Computed values

r2SCAN run on titanium cobalt arsenide (TiCo₂As₂) (space group P3̄m1), uniaxially strained by +1.5% along [11̄00], zero transverse strain finished: nearest-neighbor distance averaged over all atoms = 2.347 Å, shortest Ti nearest-neighbour distance = 2.647 Å, distance from Ti to its farthest first-shell neighbor = 2.669 Å
r2SCAN run on LaAg₂InO₂Se₂ (space group P4mm), lattice parameters set to LaAg₂BiO₂Se₂ values finished: nearest-neighbor distance averaged over all atoms = 2.519 Å, mean In-site bond distance (CN = 4) = 2.219 Å
HSE06+D3 run on C₁₀H₁₀F₆ClN₂P (space group C2/m), +4.5% shear deformation between [100] and [010] finished: nearest-neighbor distance averaged over all atoms = 1.251 Å, shortest P nearest-neighbour distance = 1.614 Å, distance from P to its farthest first-shell neighbor = 1.615 Å
r2SCAN run on SrNb2O6 (space group Pbcn), on the lattice of CaNb2O6 finished: nearest-neighbor distance averaged over all atoms = 1.910 Å, mean Sr-site bond distance (CN = 6) = 2.452 Å
PBEsol run on beta-BaCu₂S₂, +5.4% shear deformation between [001] and [100] finished: nearest-neighbor distance averaged over all atoms = 2.503 Å, shortest Cu nearest-neighbour distance = 2.342 Å, distance from Cu to its farthest first-shell neighbor = 2.382 Å
PBEsol run on LaCuPb (space group P63mc), on the lattice of DyCuPb finished: nearest-neighbor distance averaged over all atoms = 2.789 Å, mean La-site bond distance (CN = 14) = 3.281 Å
r2SCAN run on cobalt platinum nickel silicide (CoPtNiSi₃) (space group Pmm2), +1% biaxial strain in (100), no Poisson relaxation finished: nearest-neighbor distance averaged over all atoms = 2.334 Å, shortest Ni nearest-neighbour distance = 2.287 Å, distance from Ni to its farthest first-shell neighbor = 2.531 Å
r2SCAN run on In₃Al₂GaN₅Sb (space group Cm), lattice parameters set to In₃Al₂GaN₅As values finished: nearest-neighbor distance averaged over all atoms = 2.035 Å, mean Sb-site bond distance (CN = 4) = 2.571 Å
r2SCAN run on niobium tungsten chromium nitride (Nb₄WCr₃N₄) (space group Amm2), uniaxially strained by +1% along [100], zero transverse strain finished: nearest-neighbor distance averaged over all atoms = 2.096 Å, shortest N nearest-neighbour distance = 2.028 Å, distance from N to its farthest first-shell neighbor = 2.344 Å
PBEsol run on magnesium zinc oxide (MgZn₂O₃) (space group I4̄m2), +2% biaxial strain in (110), no Poisson relaxation finished: nearest-neighbor distance averaged over all atoms = 1.998 Å, shortest Mg nearest-neighbour distance = 1.995 Å, distance from Mg to its farthest first-shell neighbor = 1.995 Å
r2SCAN run on lanthanum ruthenium nitride (LaRuN₂) (space group P3₁21), lattice parameters set to LaFeN₂ values finished: nearest-neighbor distance averaged over all atoms = 2.039 Å, mean Ru-site bond distance (CN = 4) = 1.926 Å
r2SCAN run on cubic TiS₂ (space group Fd3̄m), +2% biaxial strain in (110), no Poisson relaxation finished: nearest-neighbor distance averaged over all atoms = 2.440 Å, shortest Ti nearest-neighbour distance = 2.435 Å, distance from Ti to its farthest first-shell neighbor = 2.448 Å